{"formula": "amorphous InGaZnO4 of low density (5.24 g/cm³)", "case": "H atom (of a hydroxyl; nearest O at 1.005 and 1.68 Å; its O has Ga at 1.88 Å (which has 4 O), Zn at 1.93 Å (4 O)) at interstitial H (charge +1; as a hydroxyl; nearest metals Ga at 2.5 Å, Zn at 2.5 Å, Zn at 2.9 Å, In at 3.1 Å and In at 3.4 Å)", "xc": "r²SCAN", "remark": "such values missed their lab check, which had only other elements; a learned potential made the glass", "quadrupolar coupling C_Q(²H) [MHz]": 0.183, "quadrupolar asymmetry": 0.13}